Simulation summary

| formula | theory | nearest-neighbour distance to W at the preferred adsorption site [Å] | adsorption height at the most stable site, measured from the clean surface's topmost atom [Å] | net atomic charge from Bader analysis at the most stable site [e] | absolute Hirshfeld spin moment of the adatom at its most stable site [μB] |
|---|---|---|---|---|---|
| a single H adatom on W(110) | r²SCAN+rVV10 | 1.91 | 1.10 | -0.50 | 0.00 |